{"compound": "AlN", "system": "cobalt interstitial defect", "method": "HSE06", "Co–N nearest-neighbour bond length for charge +3 [Å]": 2.02, "Co–N nearest-neighbour bond length for charge +2 [Å]": 2.01, "Co–N nearest-neighbour bond length for charge +1 [Å]": 2.06, "Co–N nearest-neighbour bond length for charge 0 [Å]": 1.87, "Co–N nearest-neighbour bond length for charge -1 [Å]": 1.94}
{"compound": "ordered Ga₀.₁₂₅Al₀.₈₇₅N", "space_group": "No. 8", "system": "cobalt replacing gallium, alloy with ordered site occupancies", "method": "HSE06", "Co–N nearest-neighbour bond length for charge +1 [Å]": 1.89, "off-center distance of the Co dopant, charge state +1 [Å]": 0.01, "Co–N nearest-neighbour bond length for charge 0 [Å]": 1.93, "off-center distance of the Co dopant, charge state 0 [Å]": 0.02, "Co–N nearest-neighbour bond length for charge -1 [Å]": 2.01, "off-center distance of the Co dopant, charge state -1 [Å]": 0.01}
{"compound": "YAl3N4", "space_group": "Cm", "system": "Co on Y's site, an ordered alloy", "method": "r²SCAN", "remark": "this charge state isn't settled", "Co–N nearest-neighbour bond length for charge +1 [Å]": 1.82, "off-center distance of the Co dopant, charge state +1 [Å]": 0.03}
{"compound": "c-BN", "system": "cobalt replacing boron", "method": "DD-RSH-CAM", "Co–N nearest-neighbour bond length for charge -1 [Å]": 1.82, "off-center distance of the Co dopant, charge state -1 [Å]": 0.00}